Computed values

formula, symmetry, system, theory, calculated band gap Eg [eV]
PtPdCd, C2/m, same cell size and shape as PtPdIn, optB86b-vdW, 0.00